First-principles data

C2CrMoTaV in P4mm, uniaxial [110] strain of +1% by DFT-r2SCAN => ⟨ε⊥⟩ -0.175 %
Ta5V in P4/mmm, +3% uniaxial strain along [110] by DFT-r2SCAN => ⟨ε⊥⟩ -1.040 %
Ga2HfMgO6 in R3, uniaxial [11-20] strain of +1.2% by DFT-r2SCAN => ⟨ε⊥⟩ -0.378 %
CoNiSi2Zr in I-4m2, uniaxial [001] strain of +2% by DFT-r2SCAN => ⟨ε⊥⟩ -0.661 %
Pt3Se4Te2 in P3m1, uniaxial [11-20] strain of +1.6% by r2SCAN+D3(BJ) => ⟨ε⊥⟩ -0.703 %
AsGa2In3N4 in R3m, uniaxial [0001] strain of +0.75% by DFT-r2SCAN => ⟨ε⊥⟩ -0.180 %
Bi2GeTe4 in R-3m, uniaxial [1-100] strain of +0.75% by r2SCAN+rVV10 => ⟨ε⊥⟩ -0.223 %
CuGe2La2Pd in P-6m2, uniaxial [1-100] strain of +0.8% by DFT-r2SCAN => ⟨ε⊥⟩ -0.265 %
ordered AlP0.5As0.5 in P-4m2, uniaxial [001] strain of -1.2% by DFT-r2SCAN => ⟨ε⊥⟩ 0.396 %
Hf2SSe5Sn in P3m1, uniaxial [11-20] strain of +2.4% by r2SCAN+D3(BJ) => ⟨ε⊥⟩ -0.510 %
wurtzite magnesium telluride, uniaxial [11-20] strain of -1% by DFT-r2SCAN => ⟨ε⊥⟩ 0.329 %
1T-palladium diselenide in P-3m1, uniaxial [0001] strain of +2% by DFT-r2SCAN => ⟨ε⊥⟩ -0.291 %